formula & space group & method & remark & net moment [μB/atom] \\
\hline
ReFeAl4 & F222 & r²SCAN & - & 0.0 \\
La$_{2}$Ta$_{2}$N$_{5}$F & Cm, no. 8 & r2SCANh & - & 0.0 \\
Ge2TeS & Pc & GGA-PBE & - & 0.0 \\
LaAc$_{3}$Fe$_{4}$O$_{12}$ & Im$\bar{3}$, no. 204 & r2SCAN+U & - & 0.0 \\
CuAsF$_{5}$ & P2$_{1}$, no. 4 & r²SCAN & - & 0.0 \\
KAsTe$_{2}$ & C2/c, no. 15 & r²SCAN & - & 0.0 \\
Ba4SnSbI & Imma & r2SCAN+rVV10 & - & 0.0 \\
Si$_{2}$Te$_{3}$ & P$\bar{3}$1m, no. 162 & r2SCAN+rVV10 & - & 0.0 \\
YMgSi & Pnma, no. 62 & r²SCAN & - & 0.2 \\
Bi$_{2}$Cd$_{2}$Zr$_{3}$S$_{11}$ & P$\bar{3}$m1, no. 164 & r2SCAN+rVV10 & - & 0.0 \\
rock salt NaCl & - & GGA-PBE & - & 0.0 \\
ThCl$_{3}$ & P6$_{3}$/mmc, no. 194 & r2SCAN+rVV10 & - & 0.0 \\
BaBi$_{2}$O$_{4}$ & P4/mmm, no. 123 & r2SCAN+rVV10 & - & 0.0 \\
NaPS$_{3}$ & Cm, no. 8 & HSE & - & 0.0 \\
Mg$_{5}$Ga$_{2}$ & Ibam, no. 72 & r²SCAN & - & 0.0 \\
CuNb$_{2}$S$_{4}$ & Pmc2$_{1}$, no. 26 & r2SCAN+rVV10 & - & 0.0 \\
Li2AlCrO4 & P2/m & r2SCAN+U & - & 0.0 \\
SrMn$_{3}$CuAs$_{3}$ & Pmm2, no. 25 & r²SCAN & - & 0.6 \\
Tm3Cu4Ge4 & Immm & GGA-PBE & 4f moments left out & 0.0 \\
K$_{2}$SbAs$_{3}$Te$_{2}$ & P$\bar{1}$, no. 2 & r²SCAN & - & 0.0 \\
BaCaBe$_{4}$N$_{4}$ & I422, no. 97 & r2SCAN+rVV10 & - & 0.0 \\
CoTl$_{8}$O & P4/nmm, no. 129 & r²SCAN & - & 0.0 \\
Pd$_{5}$Ag$_{2}$ZnSn$_{2}$ & I4/m, no. 87 & r²SCAN & - & 0.0 \\
NiCoF6 & P21/c & r2SCAN+U & - & 0.0 \\